Computed values

Compound; Symmetry; Case; Method; Remark; Formation energy with Fermi level in mid gap [eV]
AsCdNa; Pnma; interstitial cadmium, in the growth limit that most favours this defect; r²SCAN with HSE06 band edges; further charges may be stable; 1.23
WO3; P21/c; interstitial Mg, in the growth that favours it most; r²SCAN with HSE06 band edges; further charges may be stable; -1.59